Calculated properties

MgZn2S3 [Imm2]
functional: DFT (r2SCAN)
enthalpy of formation: -1.20 eV atom⁻¹

BaRh2Sb [R-3m], germanium dopant on an antimony site, 1 in every 8 substituted
functional: r²SCAN+rVV10
substitutional energy: 0.34 eV

Mn2Ni5Si [Pbam]
functional: hybrid DFT (HSE06)
electronic density of states near the Fermi level (within about 0.4 eV): 0.211 states/eV per atom
spin polarisation of the electronic states near the Fermi level: 6.52 %
largest atomic spin magnetic moment: 3.931 μ_B

Al6As4GaP3 [P-1]
functional: PBEsol+D3(BJ)
electronic density of states near the Fermi level (within about 0.4 eV): 0.369 states/eV per atom

CaF2 [Pnma], Ba substituting for Ca, 6.25% Ba
functional: hybrid DFT (HSE06)
cell length a: 6.012 Å
cell parameter along the b axis: 3.656 Å
lattice constant c: 7.083 Å
⟨d_NN⟩ (dopant site, 7-fold coordination): 2.583 Å
relative change in volume per atom: 3.205 %

CoSb2-type iridium dinitride
functional: vdW-DF
calculated largest spacing between adjacent energy levels near the Fermi level: 0.405 eV
calculated energy separation between the highest filled and lowest empty states: 0.405 eV

P2Se4Zr5 [C2/m], neutral phosphorus antisite on the zirconium site (site 3 of 3), 33-atom supercell
functional: HSE06+D3(BJ)
electronic density of states near the Fermi level (within about 0.4 eV): 0.254 states/eV per atom

IrRhTi [P2/c]
functional: hybrid DFT (HSE06)
electronic density of states near the Fermi level (within about 0.4 eV): 0.443 states/eV per atom

PPtY [P-6m2], scandium dopant on an yttrium site, 1 in every 12 substituted
functional: DFT (r2SCAN)
electronic density of states near the Fermi level (within about 0.4 eV): 0.355 states/eV per atom

CoK2O7V2 [P-421m]
functional: r²SCAN+rVV10
largest atomic spin magnetic moment: 2.505 μ_B

BaO4 [C2/c], (100) surface, 4.9 Å film
functional: HSE12s
remark: doubtful: this k-mesh is coarse for a metal
ionisation energy: 5.18 eV

Heusler Co2GeMn, gallium dopant on a manganese site, 1 in every 8 substituted
functional: DFT (r2SCAN)
remark: doubtful: the average over energy may be far from the value at the Fermi level itself, and can even change the other way
spin polarisation of the electronic states near the Fermi level: 42.36 %

(10-10)-oriented IrPd2Te6 surface [P-31m], 6.2 Å thick film
functional: HISS
calculated band-gap energy: 0.00 eV

(11-20)-oriented LaNi2ScSi2 surface [P-3m1], 4.1 Å thick film
functional: HISS
WF: 3.39 eV

RhRuSi2Sr2 [P-4m2], neutral boron interstitial defect, 24-atom supercell
functional: DFT-LDA
electronic density of states near the Fermi level (within about 0.4 eV): 0.473 states/eV per atom

monoclinic InVO4 [C2/m], Tl substituting for In (site 1 of 2), 1 in 4
functional: GW (G0W0 from r²SCAN)
calculated largest spacing between adjacent energy levels near the Fermi level: 4.447 eV
calculated energy separation between the highest filled and lowest empty states: 4.447 eV

BaGe4Rh6 [P-6m2], neutral barium antisite on the rhodium site (5-fold site), 33-atom supercell
functional: DFT (r2SCAN)
electronic density of states near the Fermi level (within about 0.4 eV): 0.418 states/eV per atom

BaH2SSr [C2/m]
functional: DFT (r2SCAN)
enthalpy of formation: -1.34 eV atom⁻¹

(010)-oriented B2CoNb surface [Pnma], 4.7 Å thick film
functional: hybrid DFT (HSE06)
calculated band-gap energy: 0.00 eV

Ba3O9Y4 [R3], gold dopant on an yttrium site (site 4 of 4), 25% Au substitution
functional: DFT-LDA
calculated energy separation between the highest filled and lowest empty states: 0.319 eV

Rb2TiBr6 [Fm-3m], neutral Rb vacancy, 36-atom cell
functional: vdW-DF-cx
remark: doubtful
net spin magnetization integrated over the cell: 0.001 μ_B
largest atomic spin magnetic moment: 0.000 μ_B

In5NP4 [I-4]
functional: TASK
calculated largest spacing between adjacent energy levels near the Fermi level: 1.153 eV
calculated energy separation between the highest filled and lowest empty states: 1.153 eV

AlHf4N2Zn [P-6m2], neutral vacancy on the aluminum sublattice, 32-atom supercell
functional: HSE12s
electronic density of states near the Fermi level (within about 0.4 eV): 0.353 states/eV per atom

AsNi2Y5 [Fmmm], neutral vacancy on the arsenic sublattice, supercell size: 32 atoms, reference: pure elements
functional: PET-OMat-S (machine-learned potential)
ΔE_f: 3.55 eV